Calculated properties

Task: estimate the HSE06 ΔSCF on r2SCAN geometries result for a random atom in non-crystalline In–Ga–Zn oxide with [In]:[Ga]:[Zn] = 3:2:1 (in the absence of defects) (remark: not checked against measurements; a learned potential made the glass).
Answer: core-level O 1s binding-energy shift (relative to its element's mean in the defect-free film, mean over the 4 sites where it's bonded to 2 In, 1 Ga and 1 Zn) 0.23 eV, core-level O 1s binding-energy shift (relative to its element's mean in the defect-free film, mean over the 3 sites where it's bonded to 2 In and 1 Zn) -0.41 eV, core-level O 1s binding-energy shift (relative to its element's mean in the defect-free film, mean over the 7 sites where it's bonded to 3 In and 1 Ga) 0.01 eV, core-level O 1s binding-energy shift (relative to its element's mean in the defect-free film, mean over the 5 sites where it's bonded to 3 In and 1 Zn) -0.11 eV, core-level O 1s binding-energy shift (relative to its element's mean in the defect-free film, mean over the 5 sites where it's bonded to 4 In) -0.26 eV and core-level O 1s binding-energy shift (relative to its element's mean in the defect-free film, mean over the 3 sites where it's bonded to 1 In and 2 Ga) -0.42 eV